Simulation summary

At the r2SCAN+rVV10 level, an Al atom (in CH3AlCl; bonded to C and Cl, and to 2 O of the surface) of reacted AlMe2Cl (split into CH3AlCl (on O) and CH3 (on O)) on bare amorphous InGaZnO4 (coverage 0.86 per nm²) (remark: one small patch, and a learned potential made the glass; other products may be lower) shows an aluminum–carbon bond length of 1.93 Å, an aluminum–chlorine bond length of 2.20 Å, a shortest Al–O bond length to the surface of 1.79 Å, an Al-O bond length to surface (max) of 1.82 Å and a Δz above the uppermost heavy atom of the adsorbate-free surface of 0.2 Å.
According to HSE06 ΔSCF on r2SCAN geometries, the sulfur–vacancy complex (S_O–V_Si) in alpha-quartz SiO₂ (P3₂21, no. 154) (charge 0, atom: O with 1 S at 1.62 Å and 1 Si at 1.69 Å, 1.5 Å from the defect) (remark: such values missed their lab check) has a ΔBE(O 1s) vs. defect-free bulk of 0.95 eV.